DFT results

formula  symmetry  case  theory  remark  result
tetragonal SrTiO3  -  mercury incorporated on the titanium sublattice, charge -2, atom: Sr with 12 O at 2.59 to 3.02 Å, 3.3 Å from the defect  PBEsol ΔSCF on r2SCAN geometries  such values missed their lab check, which had only other elements  core-level Sr 3d binding-energy shift (relative to the perfect crystal) 0.25 eV
H3PO4-induced Si–O bond scission in Si(CH3)(OH)2–OSiH3 (low-k OSG cluster model) in water  -  4 further explicit waters, etchant at 1 mol/L, associative path  B3LYP-D4/C-PCM  this method missed its lab check  Gibbs energy rise at 25 °C (between the two points that set ωB97M-V's barrier) 73.8 kJ/mol
transition state of the gas-phase protolysis SiH2(CH3)(N(CH3)2) + H2 → SiH3N(CH3)2 + CH4  -  singlet path  ωB97X-D3(BJ)  -  magnitude of the imaginary frequency 1537 cm-1; Si-H distance (additional bond between the two reactants) 1.64 Å; Si-H Mayer bond order (additional bond between the two reactants) 0.28; total Hirshfeld charge on the first reactant's atoms 0.01 e
MgO  -  boron incorporated on the magnesium sublattice paired with gallium incorporated on the magnesium sublattice, charge +1, spin 1/2, about Cs symmetry, nucleus: O with 1 B at 1.53 Å and 5 Mg at 2.09 to 2.40 Å, 1.53 Å from the atom with the most spin, mean of 2 alike  HSE06  this charge is never the stable one  principal ¹⁷O hyperfine value (smallest in size) -56.2 MHz; principal ¹⁷O hyperfine value (middle in size) -56.6 MHz; principal ¹⁷O hyperfine value (largest in size) -74.8 MHz; core-polarization part of the isotropic ¹⁷O hyperfine coupling 2.90 MHz
reaction Ru(Me-amd)2(CO)2* → Ru(CH3NC(CH3)NCH2)(Me-amd)(CO)2* + H* on Ru(10-15) precovered with 5.9 NH per nm²  -  1.69 nm² cell, Me-amd: N,N'-dimethylacetamidinate  optB88-vdW//rev-vdW-DF2  the same calculation in rev-vdW-DF2 missed its lab check on clean surfaces' barriers; the layer rearranges into a higher form than its reference, and a lower one may exist; the search may have missed a lower arrangement of the layer  activation barrier from the adsorbed reactant 0.74 eV; energy of the transition state relative to the gas-phase reactant -2.10 eV; energy of the transition state less that on the clean surface, both relative to the gas 2.57 eV
ZnInGaO4  R3m  vacant O lattice site, ordered model, (1 Ga + 3 Zn)-coordinated O site, charge +2  HSE06 (partly with r2SCAN force constants) + T-matrix  not checked against measurements; the defect's scattering is probably a little low; a charged defect's resonance can depend on the cell's size; the real, disordered material conducts heat much less well; a lower structure may have been missed; this charge state may not be the stable one  lowest resonant phonon-scattering frequency (sharp or broad, from the scattering phase shifts) 2.4 THz
a-InZnO (In:Zn = 1:3)  -  O atom (bonded to 1 In and 3 Zn; 3.07 Å from the defect) at an O vacancy holding one H (charge -1; as H on metal; the missing O was bonded to 1 In and 3 Zn; nearest metals Zn at 1.9 Å, Zn at 2.1 Å, Zn at 2.1 Å, In at 2.2 Å and Zn at 3.1 Å)  r²SCAN  such values missed their lab check; a learned potential made the glass; it may ionize in a larger cell; metals trap two of the electrons, and in HSE06 such forms are almost never as stable as charge +1  quadrupole coupling C_Q of ¹⁷O 3.99 MHz; field-gradient asymmetry η 0.28
ordered Mg0.75Cd0.25Te  P-43m  gadolinium incorporated on the cadmium sublattice, an ordered alloy  HSE06 + a hydrogenic model with r2SCAN's band mass  spin-orbit coupling matters here, and is left out; the host's gap may be too narrow; this method missed its lab check; 4f levels left out  transition level above valence band (+1/0) 2.71 eV; transition level below conduction band (+1/0) 0.04 eV